{"compound": "Ca2BiS", "space_group": "R-3m", "system": "(11-20) surface, 6.0 Å film", "method": "r2SCAN+SOC", "work function φ [eV]": 3.10}